First-principles data

crystal  space group  case  method  remark  result
(100)-oriented Ga2InAs2Sb surface  I-4m2, tetragonal  10.5 Å thick  HSE06  -  calculated Eg (direct) 1.064 eV
K2CuVS4  Fddd  Cl substituting for S, 1 in 16  r2SCAN+rVV10  doubtful  calculated max. energy gap near EF 0.765 eV
(100)-oriented Ir2TaScCa surface  I-4m2, tetragonal  4.3 Å thick  optB88-vdW  -  workfunction 3.4 eV
Ag2BeSiTe4  I-4, tetragonal  -  PBEsol  -  bulk modulus B0 54 GPa
WMoPt2  P4/mmm  neutral Pt vacancy, 32-atom cell, from the pure elements  HSE06  doubtful: it includes the strain energy of another functional's geometry  defect formation enthalpy ΔHf 3.2 eV
BiF3  Pnma, orthorhombic  -  HSE12s  -  calculated energy gap 6.2 eV
Th2S2SeH2  -  substitutional bismuth impurity at the selenium site in a sheet, 1-in-4 replacement  optB86b-vdW  -  net spin magnetisation per cell 1 μB; maximum local spin moment 0.281 μB
ZnCd3Sn4As6Sb2  P1  -  r²SCAN  -  density ρ 5.588 g/cc; mean NN distance 2.613 Å; length of lattice vector a 7.475 Å; b lattice parameter 7.527 Å; c-axis length 8.759 Å; mean separation ⟨d⟩ between cadmium and its 4 closest neighbors 2.691 Å
(110)-oriented Mo2WTa3 surface  P4/mmm, tetragonal  9.0 Å thick  vdW-DF  doubtful: it includes the strain energy of another functional's geometry  γ_surf 2.7 J m⁻²
Cu9SbAs2S12  I-42m, tetragonal  -  r2SCAN+SOC  -  density of states within about 0.4 eV of the Fermi energy 0.206 states/eV per atom
(010)-oriented Al8CuRh2 surface  C2/m, monoclinic  6.8 Å thick  AM05  -  workfunction 4.2 eV
Co8MoNb3  Cm, monoclinic  neutral vacant cobalt site (site 2 of 6), calculated in a cell of 36 atoms  PBEsol  -  density of states within about 0.4 eV of the Fermi energy 1.455 states/eV per atom
ZnMgSSe  Cm, monoclinic  substitutional copper impurity at the zinc site (next to 1 S and 3 Se), 1-in-8 replacement  DD-r2SCANH  doubtful: the run may have ended in a false, metastable or unconverged electronic or spin state  calculated max. energy gap near EF 2.261 eV; calculated highest occupied to lowest unoccupied eigenvalue gap 0.000 eV
ordered Mg0.8Cd0.2Te  R3m, rhombohedral  neutral vacant tellurium site (site 1 of 5), supercell size: 30 atoms, reference: pure elements  LDA  doubtful: it includes the strain energy of another functional's geometry  defect formation enthalpy ΔHf 3.5 eV
AlCu3Ni4  I4/mmm, tetragonal  -  SevenNet-0 (machine-learned potential)  -  isotropic shear modulus μ (Hill approximation) 56.04 GPa; Young's modulus (Voigt–Reuss–Hill average) 152.3 GPa; elastic stiffness constant C11 248.1 GPa; elastic stiffness constant C12 135.7 GPa; elastic stiffness constant C13 165.2 GPa; elastic stiffness constant C33 195.1 GPa
CuPt2Hf  -  film, in (100) orientation,, approximately 8 Å in thickness, {110}-oriented with respect to the parent tetragonal axes  LDA  -  workfunction 4.9 eV
WNi3  I4/mmm  (100) surface, 3.5 Å film  PBEsol  -  density of states within about 0.2 eV of the Fermi energy 1.369 states/eV per atom
AlGa2NAs2  P3m1, trigonal  -  PBEsol  -  elastic stiffness constant C33 183.2 GPa; elastic stiffness constant C44 37.64 GPa; Voigt-Reuss-Hill Poisson ratio ν_VRH 0.316; empirically estimated Vickers hardness 5.265 GPa
GaAl4B3N8  Cm  neutral N vacancy (site 5 of 8), 48-atom cell, from the pure elements  HSE06  -  defect formation enthalpy ΔHf 5.1 eV
(100)-oriented Pd8As2P surface  C2/m, monoclinic  13.5 Å thick  r²SCAN  -  workfunction 4.7 eV
NiAl5  P-3m1  (10-10) surface, 4.9 Å film  MS0  -  calculated energy gap 0.0 eV
ZrSc3  -  film, in (0001) orientation,, approx. thickness 8 Å, Hf instead of the outermost Sc  HSE12s  -  calculated energy gap 0.0 eV
Al3Ga5N6P2  Cm, monoclinic  substitutional germanium impurity at the phosphorus site (next to 3 Al and 1 Ga), 1-in-4 replacement  HSE06  -  density of states within about 0.4 eV of the Fermi energy 0.025 states/eV per atom
Au2RbK5Br4  C2, monoclinic  -  HSE06  -  calculated energy gap 3.8 eV